Simulation summary

Compound & Symmetry & Functional & Average Cs Bader charge [e] & Average Na Bader charge [e] & Average Ag Bader charge [e] & Average F Bader charge [e] \\
\hline
CsNaAgF₆ & C2, No. 5 & r2SCAN & 0.96 & 0.91 & 1.78 & -0.61 \\